First-principles data

1. K2HfF6 (P-62m): SevenNet-l3i5 (machine-learned potential) incompressibility 50 GPa
2. NbTiGe (No. 129): DFT (PBEsol) incompressibility 170 GPa
3. IrCu3 (P4/nmm): PET-OMat-S (machine-learned potential) incompressibility 172 GPa
4. BiAcKCsTe4 (No. 10): MACE-MPA-0 (machine-learned potential) incompressibility 24 GPa
5. ZnHg3CdSe5 (No. 44): DFT (PBEsol) incompressibility 54 GPa
6. Sn6CuAu5 (No. 162): DFT (PBEsol) incompressibility 92 GPa
7. ordered Ba0.5Sr1.5Zn (No. 12): PET-OMat-S (machine-learned potential) incompressibility 15 GPa
8. AgSbF4 (P4/mmm): DFT (PBEsol) incompressibility 83 GPa
9. AuKRbAs (No. 40): PET-OMat-S+D3(BJ) (machine-learned potential) incompressibility 21 GPa
10. La8As5S3 (No. 166): DFT (r2SCAN) incompressibility 74 GPa
11. ordered Hf2.5Zr0.5Co (No. 8): SevenNet-l3i5 (machine-learned potential) incompressibility 118 GPa
12. CuPd7P2 (No. 139): PET-MAD-S 1.6 (machine-learned potential) incompressibility 147 GPa
13. Sn2CdPbSe3S (No. 8): PET-MAD-S 1.6 (machine-learned potential) incompressibility 36 GPa
14. Zn2Cu7 (No. 189): MACE-MPA-0 (machine-learned potential) incompressibility 121 GPa
15. La2SbSe (No. 166): DFT (PBEsol) incompressibility 66 GPa
16. SnAgBaNaSe4 (No. 82): PET-MAD-S 1.6 (machine-learned potential) incompressibility 32 GPa
17. In2CdGeN4 (No. 121): DFT (r2SCAN) incompressibility 151 GPa
18. PbMn2Sc2Si (No. 74): DFT (r2SCAN) incompressibility 84 GPa
19. GaZn3Pt4 (No. 139): DFT (PBEsol) incompressibility 204 GPa
20. Ni4CoFe (No. 25): DFT (PBEsol) incompressibility 225 GPa
21. Mg6STe3Se2 (No. 12): DFT (r2SCAN) incompressibility 57 GPa
22. Zn2AuAg3Pd4 (No. 38): DFT (r2SCAN) incompressibility 140 GPa
23. Hf2Ta3VC6 (C2/m): DFT (PBEsol) incompressibility 299 GPa
24. Zn3CdSe2Te2 (No. 8): Stillinger-Weber (force field) incompressibility 64 GPa
25. SrAgIn (P-62m): DFT (PBEsol) incompressibility 45 GPa
26. Rh2NiPt2Co2 (No. 6): SevenNet-l3i5 (machine-learned potential) incompressibility 242 GPa
27. RbKZnGe (Amm2): DFT (PBEsol) incompressibility 17 GPa
28. In5Ga3Te2Se6 (Cm): PET-OMAD-S+D3(BJ) (machine-learned potential) incompressibility 34 GPa
29. TaZr2Se2S3Te (No. 8): rVV10 incompressibility 35 GPa
30. Sr4Ca6Pd3Ir (P1): PET-MAD-S 1.6 (machine-learned potential) incompressibility 26 GPa
31. BaSrSbCl (R3m): PET-MAD-S 1.6 (machine-learned potential) incompressibility 25 GPa
32. Zr2Ti2C3 (C2/m): PET-OMat-S (machine-learned potential) incompressibility 167 GPa